monoclinic SnCu₂Te₃ [Cm], Si at the Cu position (Si_{Cu}), substitution level 1/10 | DFT (PBEsol) | substitution energy E_sub 1.65 eV
trigonal VMo₃S₃Se₅ [P3m1], Ti at the Mo position (Ti_{Mo}) (site 1 of 3), substitution level 1/9 | rVV10 | substitution energy E_sub -0.49 eV
orthorhombic Ni₃IrSi₂ [Pmc2₁], Cu at the Ni position (Cu_{Ni}) (next to 8 Ni and 5 Si), substitution level 1/12 | r2SCAN+rVV10 (remark: doubtful: it includes the strain energy of another functional's geometry) | substitution energy E_sub 0.61 eV
Cu2FeSiSe4 [Fmm2], Al substituting for Si, 1 in 4 | BEEF-vdW (remark: doubtful: it includes the strain energy of another functional's geometry) | substitution energy E_sub -1.07 eV